Simulation summary

## Mn2ZnS3 (Immm)
PET-OMat-S (machine-learned potential) results
remark: not the ground state
lowest q = 0 optical phonon frequency ν_opt (minus sign if imaginary): 60.67 cm^-1

## HfZrN (Cmmm)
SevenNet-0 (machine-learned potential) results
lowest q = 0 optical phonon frequency ν_opt (minus sign if imaginary): -38.05 cm^-1

## YScInN3 (Imm2)
r2SCAN+D3(BJ)-ATM results
lowest q = 0 optical phonon frequency ν_opt (minus sign if imaginary): 125.1 cm^-1

## Pb3S2Se (P-3m1)
SevenNet-0 (machine-learned potential) results
lowest q = 0 optical phonon frequency ν_opt (minus sign if imaginary): 32.64 cm^-1